* a shorted capacitor of wurtzite Al0.86B0.14N (0001) between N-ended TaN(111) electrodes, 8 cation planes thick, ordered alloy with zigzag chains of the rarer cation, rock-salt TaN strained to fit the film, single domain: PBEsol on r2SCAN+rVV10 geometries (remark: the same calculation in HSE06 missed its lab check; an electrode reconstructed; an interface reacted) electron barrier (interface that the polarization points away from) 2.84 eV, electron barrier (interface that the polarization points toward) 3.44 eV, hole barrier (interface that the polarization points away from) 1.65 eV, hole barrier (interface that the polarization points toward) 1.05 eV
* oxygen vacancy near the a-La2O3/a-SiO2 interface, 0.8 Å into the amorphous La2O3 from interface 2, at a site bonded to 3 La + 1 Si: TASK (remark: one site in one model; the defect moves or rebonds away from this site; not converged with the cell's size; the same calculation in HSE06 missed its lab check) transition level above valence band of amorphous La2O3 (+1/0) 1.55 eV
* product complex of the gas-phase protolysis Cu(P(CH3)3)Cp + HI → Cu(P(CH3)3)I + CpH, singlet: ωB97X-D3(BJ) entropy at 298 K and 1 bar relative to the separated reactants -143.8 J/(mol K), total Hirshfeld charge on the first reactant's atoms 0.40 e
* CoSi2 (Fm-3m), interstitial Cr next to a vacancy of Co, in a hole beside the vacant site: RPBE (remark: it's magnetic in only some functionals) local magnetic moment of the Cr defect atom along the cell's 0.72 μB